Calculated properties

| compound | space group | theory | remark | result |
|---|---|---|---|---|
| GaZn$_3$Ag$_4$Ca$_2$ | P$\bar{4}$m2 | DFT-r2SCAN | - | mean Bader atomic volume of calcium 15.0 Å3; mean Bader atomic volume of silver 24.3 Å3; mean Bader atomic volume of zinc 18.6 Å3; mean Bader atomic volume of gallium 19.8 Å3 |
| Li4SmTb3Se8 | R-3m | r2SCAN shifted to the HSE06 gap | 4f levels left out | computed absorption edge offset above E$_g$ 1.06 eV; threshold energy for direct absorption of 10 per micrometer 3.39 eV; direct absorption coefficient at 589 nm 0.00 per μm; photovoltaic efficiency limit of a 0.5 μm film from direct optical transitions 1.7 % |
| InPO$_4$·H$_2$O | P$\bar{1}$ | DFT-r2SCAN | - | electric field gradient V$_{zz}$ at In 5.47 ×10²¹ V/m²; EFG asymmetry parameter η at the In site 0.22; absolute value of the nuclear quadrupole coupling constant of indium 102 MHz; highest nuclear quadrupole resonance frequency of indium 17.0 MHz; electric field gradient V$_{zz}$ at P 1.63 ×10²¹ V/m²; EFG asymmetry parameter η at the P site 0.72 |
| ReRb$_2$H$_9$ | P$\bar{6}$2m | DFT-r2SCAN | - | distance between the nearest rhenium and hydrogen atoms 1.67 Å; distance between the nearest rubidium and hydrogen atoms 2.81 Å |
| Ga$_2$Ba$_5$Se$_8$ | Cmce | r2SCAN+rVV10 | - | distance between the nearest gallium and selenium atoms 2.37 Å; distance between the nearest barium and selenium atoms 3.11 Å |
| UCr$_3$Na$_4$O$_{14}$ | P$\bar{1}$ | r2SCAN shifted to the HSE06 gap | - | threshold energy for direct absorption of 1 per micrometer 3.92 eV; computed absorption edge offset above E$_g$ 0.07 eV; threshold energy for direct absorption of 10 per micrometer 4.18 eV; direct absorption coefficient at 589 nm 0.00 per μm; photovoltaic efficiency limit of a 0.5 μm film from direct optical transitions 0.1 % |
| AuRbF$_4$ | I4/mcm | DFT-HSE06 | - | computed band gap 4.72 eV |
| Y$_4$CBi$_2$ | I4/mmm | r2SCAN+rVV10 | - | total magnetic moment per atom 0.12 μ_B/atom |